Simulation summary

amorphous In-Ga-Zn oxide (In:Ga:Zn = 1:2:1), O atom (bonded to 2 In, 1 Ga and 1 Zn; 2.85 Å from the defect) at interstitial H (charge -1; as H on metal; nearest metals Zn at 1.6 Å, In at 2.2 Å, Ga at 2.2 Å, Ga at 3.3 Å and Zn at 3.6 Å) | HSE06 on r2SCAN geometries (remark: such values missed their lab check; a learned potential made the glass; usually not the lowest form at this charge; includes a lasting rearrangement of the glass; the sign means little, as η is near 1) | ¹⁷O quadrupolar coupling constant C_Q: -2.61 MHz